PBEsol run on VZr2CN2 (space group P3m1), on the lattice of HfZr2CN2 finished: density of states N(E) averaged over approximately E_F ± 0.2 eV = 0.468 states/eV per atom, Drude plasma energy ħω_p averaged over directions = 4.078 eV, ω_p (basal plane) = 4.370 eV, Drude plasma energy ħω_p along the c axis = 3.420 eV, directionally averaged resistivity–mean free path product = 12.13 10⁻¹⁶ Ω m², bulk resistivity × MFP, basal plane = 10.29 10⁻¹⁶ Ω m²
PBE run on B1 ScAs, under biaxial strain of +1% in the (001) plane finished: density of states N(E) averaged over approximately E_F ± 0.2 eV = 0.136 states/eV per atom, energy relative to the unstrained structure = 2.584 meV atom⁻¹, mean in-plane normal stress in the tension-positive convention = 2.019 GPa
r2SCAN run on L12 YPt3 finished: density of states N(E) averaged over approximately E_F ± 0.2 eV = 0.638 states/eV per atom, avg. Fermi velocity v_F = 4.334 10⁵ m/s, Drude plasma energy ħω_p averaged over directions = 5.006 eV, directionally averaged resistivity–mean free path product = 10.96 10⁻¹⁶ Ω m²
LDA run on Ca2Pd2Mg (space group Immm), same cell size and shape as Ca2Pd2Ag finished: density of states N(E) averaged over approximately E_F ± 0.2 eV = 0.426 states/eV per atom